First-principles data

formula	space group	case	theory	remark	result
bare Ru(0001)	-	band of the skeletal bend at Ru bonded to C and 9 Ru (mixed with the skeletal bend at CH2 bonded to C and three Ru; antisymmetric Ru-C stretch of CH2 bonded to C and three Ru; one mode per cell) at the reacting site before the step ZnEt* → Zn* + Et* (earlier: ZnEt2 dissociates at its bond to Et), 1.0 nm² cell	r2SCAN+rVV10	such values missed their lab check in r2SCAN+rVV10	harmonic wavenumber 322 cm-1; harmonic wavenumber with D in place of H 275 cm-1
low-cristobalite SiO2(101) (single-silanol coverage: 4.9 nm⁻²)	-	band of the O-H stretch of weakly hydrogen-bonded OH bonded to Si (the higher in wavenumber of 2 such; one mode per cell) at the reacting site after the step O-SiMe3* + ZnEt2 → O-ZnEt* + SiMe3Et (earlier: SiMe3(NMe2) binds at O-H and loses NMe2 as HNMe2), 1.6 nm² cell	r2SCAN+rVV10	such values missed their lab check in r2SCAN+rVV10; the product may have lower forms	harmonic wavenumber 3744 cm-1; harmonic wavenumber with D in place of H 2727 cm-1
β-Si3N4(0001) with 6.0 NH2 and 6.0 NH per nm²	-	band of the Si-N stretch of NH bonded to Ru and Si (one mode per cell) at the reacting site after the step N-H* + Ru(EtCp)(dmpd) → N-Ru(EtCp)* + Hdmpd (dmpd = 2,4-dimethylpentadienyl), 1.5 nm² cell	r2SCAN+rVV10	such values missed their lab check in r2SCAN+rVV10; the product may have lower forms	harmonic wavenumber 894 cm-1
hydroxylated monoclinic HfO2(-111), with 2.3 terminal OH and 2.3 bridging OH per nm²	-	loss peak (mostly the O-H stretch of OH bonded to Hf) in the infrared difference spectrum (after less before, reacting groups only, field normal to the surface, 20 cm-1 line width) of the step O-H* + TaCl5 → O-TaCl4* + HCl, 1.3 nm² cell	r2SCAN+rVV10	such values missed their lab check in r2SCAN+rVV10; the product may have lower forms	harmonic wavenumber 3809 cm-1
bare GaN(10-10) surface	-	band of the Ga-N stretch of N bonded to three Ga and Hf (mixed with the antisymmetric Hf-N stretch of N bonded to three Ga and Hf; symmetric Ga-N stretch of N bonded to three Ga and Hf; the lower in wavenumber of 2 such; one mode per cell) at the reacting site after the step HfCl4 → HfCl3* + Cl*, 1.0 nm² cell	rev-vdW-DF2	the product may have lower forms	harmonic wavenumber 437 cm-1
diamond cubic Si	Fd-3m, cubic	Sn(Si)–C(i) pair, charge -1, Cs symmetry, further mode above the host's phonon bands: the only one calculated, largest on a Si with 1 C and 3 Si as neighbours	DFT (r2SCAN)	the defect has a further local mode, which wasn't calculated	harmonic wavenumber 629 cm-1
diamond-cubic Ge	Fd-3m	Si on Ge's site next to interstitial F, at the measured lattice, charge -1, C3v symmetry, local vibrational mode: the 2nd highest of 2, 2-fold degenerate	RPBE	the cell may be too small; may depend on the cell's size and k-points	harmonic wavenumber 405 cm-1
C-type Y2O3	-	point defect O(i), charge +2, C1 symmetry, local vibrational mode: the highest of 2	PBEsol at r2SCAN's lattice	its lab check passed, but had no case like this	harmonic wavenumber 853 cm-1
hydroxylated α-Al2O3(1-102), with 4.1 terminal OH and 4.1 bridging OH per nm²	-	band of the rock of CH3 bonded to Si (the highest in wavenumber of 3 such; 3 modes per cell) at the reacting site after the step O-H* + SiMe3(NMe2) → O-SiMe3* + HNMe2, 1.2 nm² cell	DFT (PBEsol)	such values missed their lab check in r2SCAN+rVV10; the product may have lower forms	harmonic wavenumber (intensity-weighted mean) 827 cm-1
OH-terminated amorphous InGaZnO4 (6.9 OH nm⁻²)	-	band of the Ga-O stretch of O bonded to Ga and Si (mixed with the Si-O stretch of O bonded to Ga and Si; symmetric Si-C stretch of CH3 bonded to Si; one mode per cell) at the reacting site after the step O-H* + SiMe3(NMe2) → O-SiMe3* + HNMe2, 1.2 nm² cell	r2SCAN+rVV10	such values missed their lab check in r2SCAN+rVV10; one small patch, and a learned potential made the glass; the product may have lower forms	harmonic wavenumber 509 cm-1; harmonic wavenumber with D in place of H 478 cm-1